Within DFT (PBE), Zr4Al2SbP [Pm] (remark: doubtful: it includes the strain energy of another functional's geometry) is found to have an excess enthalpy over a mechanical mixture of Pmn21 Zr2AlSb and Pmn21 Zr2AlP of 15.71 meV/atom.